Simulation summary

crystal & space group & case & theory & remark & top optical phonon [cm⁻¹] \\
\hline
Pb$_{3}$SnS$_{4}$ (lead tin sulfide) & No. 166 & at 2 GPa & DFT (PBEsol) & without LO-TO splitting & 242 \\
Ga2TeSe & P-6m2 & +1.2% uniaxial strain along [11-20] & vdW-DF2 & without LO-TO splitting & 254 \\